Simulation summary

titanium disilicide (TiSi₂) (space group Fddd, orthorhombic), substrate-free layer, 1.24 nm thick, parallel to the (010) plane, a < b < c, 18 atomic layers thick, both surfaces Si-terminated and cut 0.72 Å above the next Ti layer, ordered Cl adlayer of 4.9 atoms/nm² on the top surface
functional: PBEsol on rescaled r2SCAN geometries
remark: not checked against measurements
adsorption energy per Cl atom (against ½ Cl2, negative if bound, without zero-point energy): -2.44 eV

wurtzite gallium(III) nitride, fluorine-lithium pair (Fᵢ–Li_{Ga}), μ_tot(q = -2) = 1 μB, μ_tot(q = -3) = 0 μB
functional: r2SCAN + one-dimensional multiphonon theory with HSE06 coupling
remark: the pair isn't bound at some charges; the carrier changes its orbital on the way; such values missed their lab check badly, and real capture can be far faster
direct multiphonon capture cross-section at 300 K (electron capture at charge -2): 1.3e-19 cm²

InGaZnO₄ in the amorphous state, reaction In-O + HBr → In-Br + H-O of one molecule with one In-O bond, representative In–O bond of 2.19 Å, attacked In 6-coordinated by O, leaving O bonded to 4 In at 108°, 112° and 139° to the bond, product state
functional: r2SCAN+rVV10
remark: a learned potential made the glass; other bonds change too; the molecule falls apart with no barrier; the attacked bond doesn't fully break
distance from the attacked In to the leaving O: 2.49 Å
distance from the attacked In to the molecule's Br: 2.64 Å
distance from the molecule's Br to the transferred H: 2.12 Å
distance from the leaving O to the transferred H: 0.98 Å

gaseous HfEt(NMe2), name: (dimethylamido)(ethyl)hafnium
functional: G0W0@ωB97X-D3(BJ)//ωB97X-D3(BJ)
remark: not checked against measurements; the spin-orbit correction may lower a closed shell slightly too much
binding energy of occupied level 1 (counted from the highest, with levels of like energy grouped): 6.1 eV
binding energy of occupied level 2 (counted from the highest, with levels of like energy grouped): 8.8 eV
binding energy of occupied level 3 (counted from the highest, with levels of like energy grouped): 9.2 eV
binding energy of occupied level 4 (counted from the highest, with levels of like energy grouped): 11.6 eV
binding energy of occupied level 5 (counted from the highest, with levels of like energy grouped): 12.3 eV
binding energy of occupied level 6 (counted from the highest, with levels of like energy grouped): 12.8 eV

non-crystalline In-Zn oxide of metal composition In:Zn = 1:3, O atom (bonded to 1 In and 3 Zn; 2.52 Å from the defect) at interstitial H (charge -1; as H on metal; nearest metals Zn at 1.6 Å, Zn at 1.7 Å, In at 3.0 Å, Zn at 3.0 Å and In at 3.1 Å)
functional: LAK on r2SCAN geometries
remark: such values missed their lab check; a learned potential made the glass; the structure isn't a minimum in HSE06; usually not the lowest form at this charge
quadrupole coupling C_Q of ¹⁷O: -0.33 MHz

amorphous In-Ga-Zn-O (In:Ga:Zn = 1:1:4), O atom (bonded to 4 Zn; 2.74 Å from the defect) at an O vacancy with one H 2.9 Å away (charge -1; as H on metal; the missing O was bonded to 4 Zn; the metals nearest to the vacant site are Zn at 1.1 Å, Zn at 1.6 Å, Zn at 2.2 Å, Zn at 3.2 Å and Zn at 3.3 Å)
functional: LAK on r2SCAN geometries
remark: such values missed their lab check; a learned potential made the glass; metals trap two of the electrons, and in HSE06 such forms are almost never as stable as charge +1; includes a lasting rearrangement of the glass
quadrupole coupling C_Q of ¹⁷O: 3.09 MHz

monoclinic zirconium oxide (space group P2₁/c, monoclinic), yttrium-tantalum pair (YZr–TaZr), most stable geometry for each charge state
functional: DD-r2SCAN
remark: not checked against measurements
relaxation volume (charge +1, Fermi level at the valence band top): 2.0 Å³
relaxation volume (charge +1, Fermi level at the conduction band bottom): 2.3 Å³

(2×1) reconstruction of clean Si(001), band of the As-H stretch of AsH2 bonded to Si (the higher in wavenumber of 2 such; one mode per cell) at the reacting site after the step AsH3(g) → AsH2* + H* (at the two atoms of one dimer (bare Si and bare Ge)), 2.4 nm² per periodic cell
functional: DFT-PBEsol
remark: not checked against measurements; the product may have lower forms
infrared intensity (per cell, field normal to the surface): 3.2 km/mol